AlB2-type tantalum diboride
functional: DFT (r2SCAN)
interband ε2 (0.5 eV): 48
interband ε2 (0.75 eV): 25
interband ε2 (1 eV): 21
interband ε2 (1.25 eV): 17
interband ε2 (1.5 eV): 17
interband ε2 (2 eV): 16

Ta4Nb4Tc (No. 139)
functional: DFT (r2SCAN)
interband ε2 (3 eV): 21
interband ε2 (5 eV): 18

Y6GeTe5 (C2/m)
functional: r2SCAN+rVV10
interband ε2 (3 eV): 5.5
interband ε2 (5 eV): 8.8

NbZnAl2 (No. 123)
functional: DFT (r2SCAN)
interband ε2 (0.5 eV): 20
interband ε2 (0.75 eV): 22
interband ε2 (1 eV): 18
interband ε2 (1.25 eV): 20
interband ε2 (1.5 eV): 20
interband ε2 (2 eV): 12